DFT results

Crystal, Space group, Case, Functional, Remark, Result
Cd3 S2 Se1, "Imm2, no. 44", "temperature: 300, grain: 20, mass of: Cd, mass: 200.6", "Boltzmann equation in the hybrid HSE06, with Cd's mass set to 200.6", -, "average κ_L at room temperature (HSE06 BTE, one element's mass modified) 9.61 W m⁻¹ K⁻¹; κ_L along the highest-κ_L direction with one element's mass modified (BTE, HSE06, 300 K) 9.90 W m⁻¹ K⁻¹; lattice thermal conductivity along the least conductive direction at room temperature (BTE, HSE06, atomic mass of one element changed) 9.28 W m⁻¹ K⁻¹; phonon thermal conductivity anisotropy (highest/lowest direction) at room temperature from the Boltzmann equation in HSE06, with mass substitution on one element 1.07; average isotopically pure lattice thermal conductivity at room temperature (BTE, HSE06, atomic mass of one element changed) 9.99 W m⁻¹ K⁻¹; mean relative phonon linewidth at room temperature (BTE, HSE06, one element's mass changed) 0.87 %"
In1 N2 Y3, "P6₃/mmc, no. 194", "temperature: 300, mass of: In, mass: 27.0", "Boltzmann equation in the hybrid HSE06, with In's mass set to 27", "without scattering by electrons; metallic, and in good metals electrons carry most of the heat; the lattice part leaves out scattering by electrons, so may be too high", "average κ_L at room temperature (HSE06 BTE, one element's mass modified) 8.75 W m⁻¹ K⁻¹; κ_L along the highest-κ_L direction with one element's mass modified (BTE, HSE06, 300 K) 10.55 W m⁻¹ K⁻¹; lattice thermal conductivity along the least conductive direction at room temperature (BTE, HSE06, atomic mass of one element changed) 5.14 W m⁻¹ K⁻¹; phonon thermal conductivity anisotropy (highest/lowest direction) at room temperature from the Boltzmann equation in HSE06, with mass substitution on one element 2.05; average isotopically pure lattice thermal conductivity at room temperature (BTE, HSE06, atomic mass of one element changed) 8.75 W m⁻¹ K⁻¹; a-axis lattice thermal conductivity at room temperature (BTE, HSE06, atomic mass of one element modified) 10.55 W m⁻¹ K⁻¹"
Be1 P4 Si2 Zn1, "I4̄2m, no. 121", "temperature: 300, mass of: Zn, mass: 40.0", "Boltzmann equation in the hybrid HSE06, with Zn's mass set to 40", -, "average κ_L at room temperature (HSE06 BTE, one element's mass modified) 63.29 W m⁻¹ K⁻¹; κ_L along the highest-κ_L direction with one element's mass modified (BTE, HSE06, 300 K) 66.45 W m⁻¹ K⁻¹; lattice thermal conductivity along the least conductive direction at room temperature (BTE, HSE06, atomic mass of one element changed) 56.98 W m⁻¹ K⁻¹; phonon thermal conductivity anisotropy (highest/lowest direction) at room temperature from the Boltzmann equation in HSE06, with mass substitution on one element 1.17; average isotopically pure lattice thermal conductivity at room temperature (BTE, HSE06, atomic mass of one element changed) 66.02 W m⁻¹ K⁻¹; mean relative phonon linewidth at room temperature (BTE, HSE06, one element's mass changed) 0.35 %"
S1 Sc2 Si1, "I4₁/amd, no. 141", "temperature: 300, mass of: S, mass: 80.0", "Boltzmann equation in the hybrid HSE06, with S's mass set to 80", "without scattering by electrons; metallic, and in good metals electrons carry most of the heat; the lattice part leaves out scattering by electrons, so may be too high", "average κ_L at room temperature (HSE06 BTE, one element's mass modified) 22.58 W m⁻¹ K⁻¹; κ_L along the highest-κ_L direction with one element's mass modified (BTE, HSE06, 300 K) 25.45 W m⁻¹ K⁻¹; lattice thermal conductivity along the least conductive direction at room temperature (BTE, HSE06, atomic mass of one element changed) 16.85 W m⁻¹ K⁻¹; phonon thermal conductivity anisotropy (highest/lowest direction) at room temperature from the Boltzmann equation in HSE06, with mass substitution on one element 1.51; average isotopically pure lattice thermal conductivity at room temperature (BTE, HSE06, atomic mass of one element changed) 23.12 W m⁻¹ K⁻¹; a-axis lattice thermal conductivity at room temperature (BTE, HSE06, atomic mass of one element modified) 25.45 W m⁻¹ K⁻¹"
Bi3 Mo2 O12 Sc1, "C2/c, no. 15", "temperature: 300, grain: 20, mass of: Bi, mass: 73.0", "Boltzmann equation in the hybrid HSE06, with Bi's mass set to 73", -, "average κ_L at room temperature (HSE06 BTE, one element's mass modified) 1.58 W m⁻¹ K⁻¹; κ_L along the highest-κ_L direction with one element's mass modified (BTE, HSE06, 300 K) 2.20 W m⁻¹ K⁻¹; lattice thermal conductivity along the least conductive direction at room temperature (BTE, HSE06, atomic mass of one element changed) 1.11 W m⁻¹ K⁻¹; phonon thermal conductivity anisotropy (highest/lowest direction) at room temperature from the Boltzmann equation in HSE06, with mass substitution on one element 1.98; average isotopically pure lattice thermal conductivity at room temperature (BTE, HSE06, atomic mass of one element changed) 1.58 W m⁻¹ K⁻¹; mean relative phonon linewidth at room temperature (BTE, HSE06, one element's mass changed) 3.65 %"
zinc aluminate spinel, "Fd3̄m, no. 227", "temperature: 300, grain: 20, mass of: Zn, mass: 27.0", "Boltzmann equation in the hybrid HSE06, with Zn's mass set to 27", -, "average κ_L at room temperature (HSE06 BTE, one element's mass modified) 35.82 W m⁻¹ K⁻¹; κ_L along the highest-κ_L direction with one element's mass modified (BTE, HSE06, 300 K) 35.82 W m⁻¹ K⁻¹; lattice thermal conductivity along the least conductive direction at room temperature (BTE, HSE06, atomic mass of one element changed) 35.82 W m⁻¹ K⁻¹; phonon thermal conductivity anisotropy (highest/lowest direction) at room temperature from the Boltzmann equation in HSE06, with mass substitution on one element 1.00; average isotopically pure lattice thermal conductivity at room temperature (BTE, HSE06, atomic mass of one element changed) 36.18 W m⁻¹ K⁻¹; mean relative phonon linewidth at room temperature (BTE, HSE06, one element's mass changed) 0.83 %"
Al1 In2 N3, "Cmc2₁, no. 36", "temperature: 300, mass of: In, mass: 65.4", "Boltzmann equation in the hybrid HSE06, with In's mass set to 65.4", -, "average κ_L at room temperature (HSE06 BTE, one element's mass modified) 63.77 W m⁻¹ K⁻¹; κ_L along the highest-κ_L direction with one element's mass modified (BTE, HSE06, 300 K) 66.50 W m⁻¹ K⁻¹; lattice thermal conductivity along the least conductive direction at room temperature (BTE, HSE06, atomic mass of one element changed) 58.46 W m⁻¹ K⁻¹; phonon thermal conductivity anisotropy (highest/lowest direction) at room temperature from the Boltzmann equation in HSE06, with mass substitution on one element 1.14; average isotopically pure lattice thermal conductivity at room temperature (BTE, HSE06, atomic mass of one element changed) 63.97 W m⁻¹ K⁻¹; mean relative phonon linewidth at room temperature (BTE, HSE06, one element's mass changed) 0.38 %"
Ca3 Ga2 P4, "C2/c, no. 15", "temperature: 300, mass of: Ca, mass: 11.6", "Boltzmann equation in the hybrid HSE06, with Ca's mass set to 11.6", -, "average κ_L at room temperature (HSE06 BTE, one element's mass modified) 2.43 W m⁻¹ K⁻¹; κ_L along the highest-κ_L direction with one element's mass modified (BTE, HSE06, 300 K) 2.74 W m⁻¹ K⁻¹; lattice thermal conductivity along the least conductive direction at room temperature (BTE, HSE06, atomic mass of one element changed) 1.89 W m⁻¹ K⁻¹; phonon thermal conductivity anisotropy (highest/lowest direction) at room temperature from the Boltzmann equation in HSE06, with mass substitution on one element 1.45; average isotopically pure lattice thermal conductivity at room temperature (BTE, HSE06, atomic mass of one element changed) 2.44 W m⁻¹ K⁻¹; mean relative phonon linewidth at room temperature (BTE, HSE06, one element's mass changed) 2.44 %"
In1 Mg2 N1, "P6₃/mmc, no. 194", "temperature: 300, mass of: In, mass: 24.3", "Boltzmann equation in the hybrid HSE06, with In's mass set to 24.3", "without scattering by electrons; metallic, and in good metals electrons carry most of the heat; the lattice part leaves out scattering by electrons, so may be too high", "average κ_L at room temperature (HSE06 BTE, one element's mass modified) 7.10 W m⁻¹ K⁻¹; κ_L along the highest-κ_L direction with one element's mass modified (BTE, HSE06, 300 K) 9.50 W m⁻¹ K⁻¹; lattice thermal conductivity along the least conductive direction at room temperature (BTE, HSE06, atomic mass of one element changed) 2.31 W m⁻¹ K⁻¹; phonon thermal conductivity anisotropy (highest/lowest direction) at room temperature from the Boltzmann equation in HSE06, with mass substitution on one element 4.12; average isotopically pure lattice thermal conductivity at room temperature (BTE, HSE06, atomic mass of one element changed) 7.32 W m⁻¹ K⁻¹; a-axis lattice thermal conductivity at room temperature (BTE, HSE06, atomic mass of one element modified) 9.50 W m⁻¹ K⁻¹"
N4 Pb1 Si1 Zn2, "Pmn2₁, no. 31", "temperature: 300, mass of: Pb, mass: 118.7", "Boltzmann equation in the hybrid HSE06, with Pb's mass set to 118.7", -, "average κ_L at room temperature (HSE06 BTE, one element's mass modified) 31.49 W m⁻¹ K⁻¹; κ_L along the highest-κ_L direction with one element's mass modified (BTE, HSE06, 300 K) 34.00 W m⁻¹ K⁻¹; lattice thermal conductivity along the least conductive direction at room temperature (BTE, HSE06, atomic mass of one element changed) 26.64 W m⁻¹ K⁻¹; phonon thermal conductivity anisotropy (highest/lowest direction) at room temperature from the Boltzmann equation in HSE06, with mass substitution on one element 1.28; average isotopically pure lattice thermal conductivity at room temperature (BTE, HSE06, atomic mass of one element changed) 32.50 W m⁻¹ K⁻¹; mean relative phonon linewidth at room temperature (BTE, HSE06, one element's mass changed) 0.76 %"
Ge1 O8 Ti3, "P2/m, no. 10", "temperature: 300, grain: 20, mass of: Ge, mass: 47.9", "Boltzmann equation in the hybrid HSE06, with Ge's mass set to 47.9", -, "average κ_L at room temperature (HSE06 BTE, one element's mass modified) 5.47 W m⁻¹ K⁻¹; κ_L along the highest-κ_L direction with one element's mass modified (BTE, HSE06, 300 K) 8.16 W m⁻¹ K⁻¹; lattice thermal conductivity along the least conductive direction at room temperature (BTE, HSE06, atomic mass of one element changed) 3.77 W m⁻¹ K⁻¹; phonon thermal conductivity anisotropy (highest/lowest direction) at room temperature from the Boltzmann equation in HSE06, with mass substitution on one element 2.17; average isotopically pure lattice thermal conductivity at room temperature (BTE, HSE06, atomic mass of one element changed) 5.48 W m⁻¹ K⁻¹; mean relative phonon linewidth at room temperature (BTE, HSE06, one element's mass changed) 6.01 %"
BiMg2InN4, Pmn21, "temperature: 300, grain: 20, mass of: Bi, mass: 121.8", "Boltzmann equation in the hybrid HSE06, with Bi's mass set to 121.8", -, "average κ_L at room temperature (HSE06 BTE, one element's mass modified) 50.49 W m⁻¹ K⁻¹; κ_L along the highest-κ_L direction with one element's mass modified (BTE, HSE06, 300 K) 68.04 W m⁻¹ K⁻¹; lattice thermal conductivity along the least conductive direction at room temperature (BTE, HSE06, atomic mass of one element changed) 37.73 W m⁻¹ K⁻¹; phonon thermal conductivity anisotropy (highest/lowest direction) at room temperature from the Boltzmann equation in HSE06, with mass substitution on one element 1.80; average isotopically pure lattice thermal conductivity at room temperature (BTE, HSE06, atomic mass of one element changed) 51.47 W m⁻¹ K⁻¹; mean relative phonon linewidth at room temperature (BTE, HSE06, one element's mass changed) 0.44 %"
Mg1 P2 Sn1, "I4̄2d, no. 122", "temperature: 300, mass of: Mg, mass: 112.4", "Boltzmann equation in the hybrid HSE06, with Mg's mass set to 112.4", -, "average κ_L at room temperature (HSE06 BTE, one element's mass modified) 25.95 W m⁻¹ K⁻¹; κ_L along the highest-κ_L direction with one element's mass modified (BTE, HSE06, 300 K) 27.57 W m⁻¹ K⁻¹; lattice thermal conductivity along the least conductive direction at room temperature (BTE, HSE06, atomic mass of one element changed) 25.14 W m⁻¹ K⁻¹; phonon thermal conductivity anisotropy (highest/lowest direction) at room temperature from the Boltzmann equation in HSE06, with mass substitution on one element 1.10; average isotopically pure lattice thermal conductivity at room temperature (BTE, HSE06, atomic mass of one element changed) 28.76 W m⁻¹ K⁻¹; mean relative phonon linewidth at room temperature (BTE, HSE06, one element's mass changed) 0.40 %"
Cu2 O2 Ra1, "I4₁/amd, no. 141", "temperature: 300, mass of: Ra, mass: 137.3", "Boltzmann equation in the hybrid HSE06, with Ra's mass set to 137.3", -, "average κ_L at room temperature (HSE06 BTE, one element's mass modified) 2.96 W m⁻¹ K⁻¹; κ_L along the highest-κ_L direction with one element's mass modified (BTE, HSE06, 300 K) 3.48 W m⁻¹ K⁻¹; lattice thermal conductivity along the least conductive direction at room temperature (BTE, HSE06, atomic mass of one element changed) 1.92 W m⁻¹ K⁻¹; phonon thermal conductivity anisotropy (highest/lowest direction) at room temperature from the Boltzmann equation in HSE06, with mass substitution on one element 1.81; average isotopically pure lattice thermal conductivity at room temperature (BTE, HSE06, atomic mass of one element changed) 2.98 W m⁻¹ K⁻¹; mean relative phonon linewidth at room temperature (BTE, HSE06, one element's mass changed) 3.98 %"
Co4 Cu1 Ga1 Se8, "F4̄3m, no. 216", "temperature: 300, mass of: Ga, mass: 114.8", "Boltzmann equation in the hybrid HSE06, with Ga's mass set to 114.8", -, "average κ_L at room temperature (HSE06 BTE, one element's mass modified) 13.49 W m⁻¹ K⁻¹; κ_L along the highest-κ_L direction with one element's mass modified (BTE, HSE06, 300 K) 13.49 W m⁻¹ K⁻¹; lattice thermal conductivity along the least conductive direction at room temperature (BTE, HSE06, atomic mass of one element changed) 13.49 W m⁻¹ K⁻¹; phonon thermal conductivity anisotropy (highest/lowest direction) at room temperature from the Boltzmann equation in HSE06, with mass substitution on one element 1.00; average isotopically pure lattice thermal conductivity at room temperature (BTE, HSE06, atomic mass of one element changed) 13.77 W m⁻¹ K⁻¹; mean relative phonon linewidth at room temperature (BTE, HSE06, one element's mass changed) 0.64 %"
Hf1 Sb1 Te1, "Immm, no. 71", "temperature: 300, mass of: Te, mass: 19.0", "Boltzmann equation in the hybrid HSE06, with Te's mass set to 19", "without scattering by electrons; metallic, and in good metals electrons carry most of the heat; the lattice part leaves out scattering by electrons, so may be too high", "average κ_L at room temperature (HSE06 BTE, one element's mass modified) 14.22 W m⁻¹ K⁻¹; κ_L along the highest-κ_L direction with one element's mass modified (BTE, HSE06, 300 K) 17.48 W m⁻¹ K⁻¹; lattice thermal conductivity along the least conductive direction at room temperature (BTE, HSE06, atomic mass of one element changed) 10.07 W m⁻¹ K⁻¹; phonon thermal conductivity anisotropy (highest/lowest direction) at room temperature from the Boltzmann equation in HSE06, with mass substitution on one element 1.74; average isotopically pure lattice thermal conductivity at room temperature (BTE, HSE06, atomic mass of one element changed) 14.63 W m⁻¹ K⁻¹; a-axis lattice thermal conductivity at room temperature (BTE, HSE06, atomic mass of one element modified) 17.48 W m⁻¹ K⁻¹"
Mg2 N3 Ta1, "Cmc2₁, no. 36", "temperature: 300, mass of: Mg, mass: 65.4", "Boltzmann equation in the hybrid HSE06, with Mg's mass set to 65.4", -, "average κ_L at room temperature (HSE06 BTE, one element's mass modified) 32.01 W m⁻¹ K⁻¹; κ_L along the highest-κ_L direction with one element's mass modified (BTE, HSE06, 300 K) 35.89 W m⁻¹ K⁻¹; lattice thermal conductivity along the least conductive direction at room temperature (BTE, HSE06, atomic mass of one element changed) 29.66 W m⁻¹ K⁻¹; phonon thermal conductivity anisotropy (highest/lowest direction) at room temperature from the Boltzmann equation in HSE06, with mass substitution on one element 1.21; average isotopically pure lattice thermal conductivity at room temperature (BTE, HSE06, atomic mass of one element changed) 34.58 W m⁻¹ K⁻¹; mean relative phonon linewidth at room temperature (BTE, HSE06, one element's mass changed) 0.89 %"
MgB₄ (magnesium tetraboride), "Pnma, no. 62", "temperature: 300, mass of: Mg, mass: 4.0", "Boltzmann equation in the hybrid HSE06, with Mg's mass set to 4", -, "average κ_L at room temperature (HSE06 BTE, one element's mass modified) 41.22 W m⁻¹ K⁻¹; κ_L along the highest-κ_L direction with one element's mass modified (BTE, HSE06, 300 K) 50.99 W m⁻¹ K⁻¹; lattice thermal conductivity along the least conductive direction at room temperature (BTE, HSE06, atomic mass of one element changed) 36.12 W m⁻¹ K⁻¹; phonon thermal conductivity anisotropy (highest/lowest direction) at room temperature from the Boltzmann equation in HSE06, with mass substitution on one element 1.41; average isotopically pure lattice thermal conductivity at room temperature (BTE, HSE06, atomic mass of one element changed) 43.46 W m⁻¹ K⁻¹; mean relative phonon linewidth at room temperature (BTE, HSE06, one element's mass changed) 0.89 %"
pseudobrookite-type magnesium dititanate, -, "temperature: 300, mass of: Mg, mass: 112.4", "Boltzmann equation in the hybrid HSE06, with Mg's mass set to 112.4", -, "average κ_L at room temperature (HSE06 BTE, one element's mass modified) 7.64 W m⁻¹ K⁻¹; κ_L along the highest-κ_L direction with one element's mass modified (BTE, HSE06, 300 K) 8.46 W m⁻¹ K⁻¹; lattice thermal conductivity along the least conductive direction at room temperature (BTE, HSE06, atomic mass of one element changed) 7.00 W m⁻¹ K⁻¹; phonon thermal conductivity anisotropy (highest/lowest direction) at room temperature from the Boltzmann equation in HSE06, with mass substitution on one element 1.21; average isotopically pure lattice thermal conductivity at room temperature (BTE, HSE06, atomic mass of one element changed) 7.74 W m⁻¹ K⁻¹; mean relative phonon linewidth at room temperature (BTE, HSE06, one element's mass changed) 3.04 %"